First-principles data

crystal; space group; functional; bulk elastic modulus [GPa]
tetragonal copper nickel telluride Cu2Ni8Te9; P4; r2SCAN; 19